Calculated properties

DFT-r2SCAN gives the (010) surface of In2AlP2Sb (Imm2) (4.3 Å film) an electron affinity (EA) of 3.42 eV.
DFT-r2SCAN gives the Lu4S5O(100) surface (C2) (film thickness 9.8 Å) an electron affinity (EA) of 2.93 eV.